Calculated properties

At the transition-state theory on r2SCAN+rVV10 level, the reaction SiHCl3(g) → SiCl3* + H* (dissociative adsorption; SiCl3 goes to the Sn atom and H to the Ge atom) at the two atoms of one dimer (bare Ge and bare Sn) on adsorbate-free Ge(001)-(2×1) (periodic surface cell, 2.56 nm²) (remark: this method missed its lab check on barriers) shows a log10 of the reaction rate per free site in s⁻¹ from the gas at 1 Torr and 300 °C of -2.3, a log10 of the reaction rate per free site in s⁻¹ from the gas at 1 Torr and 400 °C of -1.8, a log10 of the reaction rate per free site in s⁻¹ from the gas at 1 Torr and 500 °C of -1.4, a base-10 logarithm of the rate constant (s⁻¹) at 300 °C, with the adsorbed state as the initial state of 5.2, a base-10 logarithm of the rate constant (s⁻¹) at 400 °C, with the adsorbed state as the initial state of 6.2 and a base-10 logarithm of the rate constant (s⁻¹) at 500 °C, with the adsorbed state as the initial state of 6.9.
At the RPBE//rev-vdW-DF2 level, the decomposition of surface-bound CH₃CH₂I to surface-bound C₂H₅ and I on Mo(110) with 5.3 coadsorbed Br atoms per nm² (cell cross-section 1.12 nm^2) (remark: the layer rearranges into a higher form than its reference, and a lower one may exist) shows a reverse activation barrier from the separately adsorbed products of 1.35 eV and a ΔEa,app (covered − clean), with gas-phase reference states of 1.05 eV.
At the r2SCAN+rVV10 level, a Br atom (bonded to Ga; accepting an H bond from O; one of 3 alike) of intact adsorbed GaBr3 on α-cristobalite SiO2(101) with 4.9 single silanols per nm² (coverage 0.61 per nm²) shows a r(Br-Ga) of 2.31 Å, a hydrogen-bond distance to the H of the donor O–H group of 2.44 Å and a vertical position with respect to the top non-H surface atom prior to adsorption of 2.4 Å.
At the r2SCAN ΔSCF on r2SCAN+rVV10 geometries level, an N atom (bonded to 2 C and Sn; one of 2 alike) of intact adsorbed Sn(NMe2)4 on fluorinated m-HfO₂(1̄11) at a coverage of 18.3 F atoms nm⁻² (coverage = 0.76/nm2) (remark: its lab check passed, but had no case like this; the surface is metastable, as it has a lower form; a bond of the surface opens) shows a N 1s core-level binding energy (CLBE, from the surface's pre-adsorption vacuum level, aligned to one measured peak) of 405.63 eV.
At the harmonic transition-state theory on optB88-vdW//rev-vdW-DF2 level, H₂O* → OH* + H* on Ru(0001) with 3.1 nm⁻² of preadsorbed N,N'-dimethylacetamidinate (1.59 nm² cell, Me-amd: N,N'-dimethylacetamidinate) (remark: the same calculation in rev-vdW-DF2 missed its lab check on clean surfaces' barriers) shows a 200 °C forward rate constant, log10(k/s⁻¹) of 9.6, a 300 °C forward rate constant, log10(k/s⁻¹) of 10.2, a 400 °C forward rate constant, log10(k/s⁻¹) of 10.6 and a log10(k_rev/s⁻¹) at 300 °C, per site at unit coverages of 5.4.
According to LAK on r2SCAN geometries, an O atom (neighbours Ga at 1.85 Å (which has 4 O), Ga at 1.87 Å (4 O), Zn at 2.00 Å (4 O); 2.5 Å from the defect) at an O vacancy holding one H (charge +1; as H on metal; the missing O was bonded to 2 Ga and 1 Zn; nearest metals Ga at 1.7 Å, Zn at 2.0 Å, Ga at 2.5 Å, Ga at 2.8 Å and Ga at 3.2 Å) in amorphous Ga-Zn oxide (Ga:Zn = 5:1) (remark: such values missed their lab check; a learned potential made the glass) has a C_Q(¹⁷O) of 5.10 MHz and a quadrupole asymmetry parameter η of 0.46.
At the DD-PBE0 on HSE06 geometries level, the Ca_Al–Ca_Al pair in wurtzite AlN (P6₃mc) (charge +1, spin 3/2, about C1 symmetry, nucleus: Al with 4 N at 1.86 to 1.90 Å, 3.92 Å from the atom with the most spin) (remark: the ground state is unsure) shows an aluminum-27 nuclear quadrupole coupling eQV_zz/h of 6.51 MHz and a ∫(ρ↑ − ρ↓) dV over the atom's Voronoi cell of -0.004 electrons.
At the rev-vdW-DF2 level, the reaction CH2NH2* → CH2NH* + H* on Ni/Si-terminated NiSi(010) (axes b < a < c) (remark: this method missed its lab check) shows a transition-state energy relative to the adsorbed reactant of 0.90 eV.
According to a mean-field microkinetic model on optB88-vdW//rev-vdW-DF2 (worse than guessing on published processes), thermal ALD of Mo5Si3 on Si-terminated Mo5Si3(110) from MoBr4, then Si3H8 (doses: 10 Pa for 2 s then 100 Pa for 10 s, with 5 s purges) (remark: this model missed its lab check; growth from the precursor alone may be false; some by-products' volatility is assumed; self-limited growth, off the film's composition; the outcome rests on a by-product's vapour pressure, which is very unsure) has a net Mo deposition per ALD cycle at 400 °C of 0.16 atoms/nm² and a net Si deposition per ALD cycle at 400 °C of 0.32 atoms/nm².
At the r2SCAN level, an unsupported (001) film with a thickness of 0.39 nm, made of W₂N (I4₁/amd) (6 atomic layers, both faces W-terminated and cut 0.14 Å above the next N layer, T = 300 K, current along the less conductive in-plane <100> axis) (remark: not checked against measurements) shows a ballistic conductance normalised to width of 1.98 G₀/nm, a ballistic conductance per unit area of 0.390 ×10¹⁵ S/m², an area-normalized ballistic conductance relative to bulk of 0.443 and a (σ/τ)/(σ/τ)_bulk at equal constant τ of 0.267.
At the DD-PBE0 level, oxygen vacancy (V_O) in a-Ga₂O₃ (Δμ = 0 relative to ½O₂, EF = CBM, sample 1 with 180 atoms) (remark: a learned potential made the glass; not checked against measurements) shows a sum of the lowest formation energy and the long-range migration barrier, charge +2 of 6.82 eV.
At the HISS level, O vacancy close to the GaN(0001)/HfO₂ interface (3.0 Å inside the a-HfO₂ layer, measured from interface 1 with the Ga-face (0001) of GaN, site bonded to 3 Hf atoms, with the Fermi level at the GaN VBM and the O₂ molecule as the chemical-potential reference) (remark: one site in one model; the defect moves or rebonds away from this site; a lower structure may be missing; not checked against measurements) shows a formation energy (q = +2) of -2.49 eV.
At the rev-vdW-DF2 level, the conversion of surface-bound HCOOH to surface-bound CHOH and one O adatom on Rh(211) with acac preadsorbed at an areal density of 1.7 nm⁻² (1.78 nm² cell, acac: acetylacetonate) (remark: not checked against measurements) shows a reaction energy relative to isolated adsorbed species, without coadsorbate interactions of -0.24 eV.
According to r2SCAN on HSE06 geometries, the Ti_Hf–V_O pair in hafnon (HfSiO₄) (charge -1, spin 1/2, about Cs symmetry, nucleus: O with 1 Si at 1.61 Å, 1 Ti at 2.13 Å and 1 Hf at 2.20 Å, 2.13 Å from the atom with the most spin, mean of 2 alike) (remark: the sign means little, as η is near 1) has a ¹⁷O quadrupolar coupling constant CQ of 2.78 MHz.
At the r2SCAN level, an O vacancy holding one H in amorphous In-Al oxide (In:Al = 2:1) (charge -1, with H bonded to In at 1.83 Å, In at 2.30 Å, and 2.57 Å from the nearest O) (remark: a learned potential made the glass; this method's wavenumbers just missed their lab check) shows a highest H vibrational frequency in the harmonic approximation of 1465 cm⁻¹ and a H Bader charge of -0.48 e.
According to rev-vdW-DF2, the band of the skeletal bend at CH bonded to two C and Ru (2 modes per cell) at the reacting site after the step Ru(chd)(CO)3 → Ru(chd)(CO)2* + CO (chd = 1,3-cyclohexadiene) on hydroxylated α-Al2O3(0001), with 15.3 bridging OH per nm² (1.4 nm² cell) (remark: not checked against measurements; the product may have lower forms) has an out-of-plane IR intensity per cell of 20 km/mol.